Meep, on r2SCAN gives Ba2YAs3 in #12 a wire-grid polarizer extinction ratio at 193 nm of 24.1 dB and a transmittance of the wire-grid polariser at a wavelength of 193 nm of 29 %.

vdW-DF3-opt2 gives Ba2Tl in #139 a V/N of 45 Å3/atom.

r2SCAN+rVV10 gives Sr3Pt2 in #148 a current spin polarization (I_maj − I_min)/(I_maj + I_min) of 0.00 %, a √⟨v_F²⟩ of 3.57 10⁵ m/s, a lowest plasma frequency ω_p along any direction of 1.91 eV, a resistivity–mean free path product of 41.6 10⁻¹⁶ Ω m², a product of bulk resistivity and mean free path along the most favourable axis of 32.8 10⁻¹⁶ Ω m² and a ρλ along the worst axis of 48.1 10⁻¹⁶ Ω m².

r2SCAN+rVV10 gives PdSeS in #19 a D_calc of 5.85 g cm⁻³, an energy relative to the most stable decomposition products of 14 meV/atom and an atomisation energy per atom of 3.71 eV atom⁻¹.

r2SCAN meta-GGA predicts that Y2Mn5Co12 in R-3m has a highest magnetic moment on any atom of 3.53 μB, a magnetization of 1.64 T, a magnitude of the spin polarisation of the Fermi-level density of states of 31 % and an energy advantage of parallel spin alignment over the best alternative arrangement of 34 meV per magnetic atom.

r2SCAN meta-GGA gives the (01-3) surface of Ce11O20 in P-1 a vacuum work function of 3.7 eV.

r2SCAN+rVV10 gives Ta8Ru in #148 a V/N of 17 Å3/atom.

r2SCAN meta-GGA predicts that MnGa2O4 in #74 has a D_calc of 5.76 g cm⁻³, an energy relative to the most stable decomposition products of 64 meV/atom and an atomisation energy per atom of 4.90 eV atom⁻¹.